Calculated properties

platinum digermanide [Fm-3m]; DFT-r2SCAN; E_f -0.3 eV per atom
MnCo7 [Fm-3m]; DFT-r2SCAN; E_f 0.0 eV per atom